Calculated properties

* Ca1 S2 Zn1 in P6₃mc: r2SCAN average volume per atom 22.0 Å³/atom
* Tl7ReP8O16F16 in C2/m, (221) surface: r2SCAN+rVV10 (remark: perhaps lowered by a distortion) surface energy 0.27 J m-2
* Ag1 Lu1 O1 Te1 in P4/nmm: r2SCAN average volume per atom 19.8 Å³/atom
* Br4 Li2 Sr1 in P4₁22, (001) surface plane: r2SCAN surface energy 0.21 J m-2
* K2Mo6Se3S3 in P-3: PBEsol enthalpy of formation -0.79 eV atom⁻¹
* Pd2 Sc1 in I4/mmm, (110) surface plane: r2SCAN surface energy 1.24 J m-2
* Ga2 Ti1 Zn1 in P4/mmm, (112) surface plane: r2SCAN surface energy 1.25 J m-2
* H3 N3 Sc4 in P-3m1, (02-21) surface plane: r2SCAN surface energy 1.03 J m-2